First-principles data

Within r2SCAN, Zr2PdBe2 in #127 is found to have a nearest neighbours (Be–Be) of 2.23 Å, a nearest neighbours (Pd–Be) of 2.55 Å and a nearest neighbours (Zr–Be) of 2.63 Å.
KNiPaS3 in #63 was studied in r2SCAN, where its nearest neighbours (Ni–S) equals 2.25 Å, its nearest neighbours (Pa–S) equals 2.66 Å and its nearest neighbours (K–S) equals 3.19 Å.
Within r2SCAN, Y11Ir4Zn9 in #65 is found to have a nearest neighbours (Ir–Zn) of 2.73 Å, a nearest neighbours (Y–Ir) of 2.83 Å, a nearest neighbours (Zn–Zn) of 2.90 Å and a nearest neighbours (Y–Zn) of 3.02 Å.
Within r2SCAN+rVV10, C10H10ClFN2OS in P-1 is found to have a nearest neighbours (H–N) of 1.03 Å, a nearest neighbours (C–H) of 1.08 Å, a nearest neighbours (C–O) of 1.23 Å, a nearest neighbours (C–N) of 1.34 Å, a nearest neighbours (C–F) of 1.35 Å and a nearest neighbours (C–C) of 1.38 Å.
Within r2SCAN, YMg4In2 in P42/mnm is found to have a nearest neighbours (Mg–In) of 2.87 Å and a nearest neighbours (Y–In) of 3.36 Å.
La4AsTe3 in #166 was studied in r2SCAN+rVV10, where its nearest neighbours (La–As) equals 3.06 Å and its nearest neighbours (La–Te) equals 3.20 Å.
Within r2SCAN+U+rVV10, CsFeH3CP2O10 in #14 is found to have a nearest neighbours (H–O) of 0.99 Å, a nearest neighbours (C–O) of 1.25 Å, a nearest neighbours (P–O) of 1.51 Å, a nearest neighbours (Fe–O) of 1.94 Å and a nearest neighbours (Cs–O) of 3.03 Å.
Au2SiTe4 in #121 was studied in r2SCAN+rVV10, where its nearest neighbours (Si–Te) equals 2.54 Å and its nearest neighbours (Au–Te) equals 2.69 Å.
RbAs2F7 in #1 was studied in r2SCAN, where its nearest neighbours (As–F) equals 1.74 Å and its nearest neighbours (Rb–F) equals 2.85 Å.
Li2MnVF6 in R3 was studied in r2SCAN+U, where its nearest neighbours (Li–F) equals 1.90 Å, its nearest neighbours (V–F) equals 2.08 Å and its nearest neighbours (Mn–F) equals 2.09 Å.
Within r2SCAN, FeRuAlSi in #216 is found to have a nearest neighbours (Fe–Al) of 2.48 Å, a nearest neighbours (Fe–Si) of 2.48 Å and a nearest neighbours (Ru–Al) of 2.48 Å.
Within r2SCAN, CoNi2Cu in #160 is found to have a nearest neighbours (Co–Ni) of 2.45 Å, a nearest neighbours (Cu–Cu) of 2.47 Å and a nearest neighbours (Ni–Ni) of 2.47 Å.